Simulation summary

Compound & Space group & Case & Functional & Remark & Mean electron effective mass [m_e] \\
\hline
ordered Na2Al0.5Ga0.5F5 & C2/m & - & DFT (r2SCAN) & - & 0.60 \\
Sr8BiSb3O2 & Amm2 & - & DFT (PBEsol) & - & 0.19 \\
MgSb2F8 & C2/m & - & SCAN+rVV10 & doubtful & 1.38 \\
CsTl4I5 & Immm & - & DFT (r2SCAN) & - & 0.53 \\
PbAt2 & P63mc & atomically thin sheet, number of layers: 2 & hybrid DFT (HSE06) & - & 0.19 \\
ordered ZnSi0.25Ge0.75O3 & R3 & - & DFT (r2SCAN) & - & 0.28 \\
LaY3O6 & R-3 & - & DFT (r2SCAN) & - & 0.49 \\
ordered In0.5Ga0.5S & P63mc & atomically thin sheet, number of layers: 2 & r2SCAN+D3(BJ) & - & 0.22 \\
CoTeBr & R3m & - & rVV10 & - & 0.79 \\
Zn2BeMgO4 & I-42m & - & DFT (r2SCAN) & - & 0.32 \\
KPb2C2O6F & P63/mmc & - & TASK & - & 0.62 \\
CdInAsS & R3m & - & r2SCAN+SOC & - & 0.05 \\
PtNiBa2O6 & P3m1 & - & DFT (r2SCAN) & doubtful & 1.92 \\
MgCaSbI & R-3m & atomically thin sheet, number of layers: 2 & HSE06+D3 & - & 0.25 \\
AlSnO3 & P-31m & - & hybrid DFT (HSE06) & - & 0.36 \\
TiTeSe4O12 & P-1 & - & mBEEF & - & 1.87 \\